Simulation summary

Formula & Space group & Functional & Remark & ΔE$_{mix}$ vs. R3m ZrCl$_2$ and R3m HfCl$_2$ [meV per atom] \\
\hline
HfZr3Cl8 & R3m & r2SCAN+rVV10 & doubtful: it includes the strain energy of another functional's geometry & -0.052 \\